Crystal & Space group & System & Method & Remark & Result \\
\hline
Σ19(532)[-111] symmetric tilt GB in bcc Fe & - & - & r²SCAN & this method missed its lab check; r2SCAN probably overstates its magnetism; may depend on the cell's size & grain boundary energy per unit area 1.010 J m⁻²; grain boundary excess volume per unit area 0.13 Å \\
thermal ALD cycle Rh(CH2CHCH2)3 / purge / H2O / purge for Rh on Rh(211) & - & doses: 10 Pa for 2 s then 100 Pa for 10 s, with 5 s purges & a mean-field microkinetic model on RPBE//rev-vdW-DF2 (worse than guessing on published processes) & this model missed its lab check; every site acts as a step edge in the model; the precursor already loosens a ligand as it lands; the model has no sink for the precursor's carbon, so any that stays limits growth; no growth of Rh, with solid C favoured; that may be false, as this functional puts deposition too far uphill & net GPC (Rh, 200 °C) 0.037 atoms/nm² \\
[Ti(C7H4O3)(OH)2(H2O)2](aq) & - & distorted octahedral, singlet, ligand bound by 1 carboxyl O and 1 phenolic O; ligand, in any protonation state: salicylate & ωB97M-V/SMD//B3LYP-D4 with no outer waters & - & Ti charge in Knizia's intrinsic atomic orbital scheme 1.48 e; intrinsic atomic orbital charge on the salicylate ligand -1.11 e; average intrinsic atomic orbital (IAO) charge per coordinated water molecule 0.16 e; mean q_IAO per OH ligand -0.35 e; maximum hydrogen IAO charge 0.442 e \\
clean W(110) & - & reaction [C4H7O]* + MoO2Cl2 → Cl* + [C4H7O]MoO2Cl* at a full inhibitor layer of butanal (bound by butanal → C4H7O* + ½ H2; 4.0 per nm²), in-plane cell area 1.48 nm² & r²SCAN+rVV10 & - & QTAIM charge of the reacting W atom at the transition state 0.38 e; QTAIM charge of the reacting O atom at the transition state -1.21 e; QTAIM charge of the reacting Mo atom at the transition state 2.28 e; QTAIM charge of the reacting Cl atom at the transition state -0.63 e \\
monoclinic HfO2 & No. 14 & substitutional P impurity at the Hf site, chemical potentials referenced to the elemental phases & HSE06 & a hybrid suits this metal reservoir poorly; not checked against measurements & defect formation energy E^f for a mid-gap Fermi level 6.64 eV; energetically most favorable charge state, Fermi level halfway between VBM and CBM 1 e; E_f(q = +1, EF = E_VBM) 3.80 eV; E_f(q = -1, EF = E_VBM) 10.16 eV \\
Mo(110), with half a layer of O in threefold hollows (2×1) & - & etch step *Mo + *OH + HCl(g) → *Mo-Cl + H2O(g) (HCl turning OH into H2O; once the site has reacted with 1 HCl), 1.12 nm² cell & r²SCAN+rVV10 & - & ΔE_ZPE for the barrier measured from the adsorbed state -0.02 eV; ZPE(TS) − ZPE(separated reactants) 0.03 eV; zero-point correction to the adsorption energy before reaction 0.05 eV; zero-point energy correction to the reaction energy, from separated reactants to separated products 0.05 eV \\
In2O3 in the amorphous phase & - & O atom (bonded to 4 In at 2.06 to 2.26 Å), quenched, defect-free, sample ID 2 & HSE06 on r²SCAN geometries & such values missed their lab check; a learned potential made the glass & ¹⁷O QCC (C_Q) -3.62 MHz \\
vacancy-compensated Ca-doped Pca2₁ ZrO2, Ca on 3.12% of cation sites and vacancies on 1.56% of O sites & - & cell relaxed to zero stress, single Zr31CaO63 SQS, lowest-energy polarization inversion path found with no imposed uniformity, 32 f.u. & LDA & not checked against measurements & polarization reversal barrier 19.9 meV per formula unit \\
polar orthorhombic (Pca21) ZrO2 with In on 12.5% of the cation sites and Ta on 12.5% of the cation sites & - & stress-free, one quasi-random Zr24In4Ta4O64 cell, uniform polarization reversal with the polar and spacer layers swapping roles & r²SCAN & not checked against measurements & energy difference between the reversed and initial states at fixed dopant positions 0.7 meV per formula unit; ferroelectric polarization Ps along c, half of the total reversal 2P_s 50.2 μC/cm2 \\
tetragonal P42/nmc HfO2 with Al and V substituting 6.25% and 6.25% of the cations, respectively & - & fully relaxed, single Hf28Al2V2O64 SQS & r²SCAN & the same calculation in r2SCAN+rVV10 missed its lab check; the tetragonal cell is distorted, and is tetragonal only on average & one third of the trace of the static dielectric tensor at fixed strain 31.6; lowest principal clamped static permittivity ε^S 19.6; intermediate principal clamped static permittivity ε^S 36.5; greatest principal value of the static relative permittivity tensor at zero strain change 38.8 \\
amorphous In2O3 with an amorphous HfO2 overlayer & - & O atom (bonded to 4 In at 2.19 to 2.26 Å; 5.6 Å into the amorphous In2O3 from the interface) in a stack & PBEsol ΔSCF on HSE06 geometries & atoms' shifts narrowly missed their lab check; one small model of the interface & O 1s binding energy shift relative to the average inside the amorphous In2O3 -0.39 eV; O 1s binding-energy shift in the initial-state approximation, referenced to the mean line inside the amorphous In2O3 layer -0.31 eV; final-state contribution to the O 1s core-level shift relative to the mean line inside the amorphous In2O3 -0.08 eV \\
shorted SrRuO3(001)/PbTiO3(001)/SrRuO3(001) MFM stack (tetragonal P4mm ferroelectric, SrO electrode termination) & - & abrupt interfaces, cubic perovskite SrRuO3 strained to match a single-domain, TiO2-terminated film of 17 cation planes, biaxial film strain -3%, planes numbered from the film face carrying negative bound charge & r²SCAN+rVV10 & not checked against measurements & out-of-plane polar offset Δz(cation–anion) at cation plane 13 0.39 Å; out-of-plane polar offset Δz(cation–anion) at cation plane 14 0.47 Å; out-of-plane polar offset Δz(cation–anion) at cation plane 15 0.38 Å; out-of-plane polar offset Δz(cation–anion) at cation plane 16 0.43 Å; out-of-plane polar offset Δz(cation–anion) at cation plane 17 0.32 Å \\